First-principles data

Within HSE06, the V_As^{0} defect (site 3 of 3) in tetragonal Ca2Cu3NiAs4 (P-4m2, tetragonal) (30-atom host supercell, chemical potentials taken from the elemental phases) (remark: doubtful: it includes the strain energy of another functional's geometry) is found to have a defect formation energy of 2.94 eV.
Within SevenNet-0 (machine-learned potential), the V_Ni^{0} defect in tetragonal CeNiB4 (I4/mmm, tetragonal) (24-atom host supercell, chemical potentials taken from the elemental phases) is found to have a defect formation energy of 1.39 eV.
Within BEEF-vdW, the Mn_Ti^{0} defect in monoclinic TiMnO4 (P2/c, monoclinic) (24-atom host supercell, chemical potentials taken from the elemental phases) (remark: not the ground state; doubtful: it includes the strain energy of another functional's geometry) is found to have a defect formation energy of 3.99 eV.
The V_O^{0} defect (next to 1 Mg and 2 Ti) in orthorhombic SrMg2Ti2O7 (Imm2, orthorhombic) (24-atom host supercell, chemical potentials taken from the elemental phases) was studied in SevenNet-0 (machine-learned potential), where its defect formation energy equals 5.47 eV.
Within SevenNet-l3i5 (machine-learned potential), a neutral F vacancy (site 1 of 3) in a sheet of Ge2SnF8 (33-atom cell, from the pure elements) is found to have a defect formation energy of 3.22 eV.
Within r²SCAN-L, the W_Mo^{0} defect (14-fold site) in rhombohedral ordered W0.5Mo0.5 (R3, rhombohedral) (supercell of 32 atoms, under molybdenum-rich conditions) (remark: doubtful: it includes the strain energy of another functional's geometry) is found to have a defect formation energy of -0.18 eV.
Within PBEsol, the V_C^{0} defect (site 6 of 8) in monoclinic Zr3Ta5C8 (Cm, monoclinic) (48-atom host supercell, chemical potentials taken from the elemental phases) is found to have a defect formation energy of 0.62 eV.
Within r2SCAN, the V_Rh^{0} defect (12-fold site) in trigonal Rh3Ge2 (P-3m1, trigonal) (supercell of 30 atoms, under germanium-rich conditions) is found to have a defect formation energy of 0.64 eV.